r2SCAN with HSE06 band edges predicts that Cl on O's site in Mg2TiO4 (space group P4122) (site 8d at 0.03 0.26 0.75) (remark: further charges may be stable) has an E(1+/0) - E_VBM of 3.98 eV and an E_CBM - E(1+/0) of 1.25 eV.
DD-RSH-CAM gives a missing sulfur atom in Ag2 Ge1 Hg1 S3 Te1 (space group Cm, monoclinic) (at (0.35, 0.28, 0.23) on the 4b Wyckoff position) (remark: further charges may be stable) an E(2+/0) - E_VBM of 0.32 eV and an E_CBM - E(2+/0) of 0.65 eV.
r2SCAN with HSE06 band edges gives a missing strontium atom in O7 Sr2 V2 (space group C2/m, monoclinic) an E(1-/2-) - E_VBM of 1.61 eV and an E_CBM - E(1-/2-) of 3.28 eV.
DFT-HSE06 predicts that Al on Mg's site in inverse spinel Mg2SnO4 (space group Imma) (site 4c at 0.25 0.25 0.25) has an E(1+/0) - E_VBM of 4.41 eV and an E_CBM - E(1+/0) of 0.07 eV.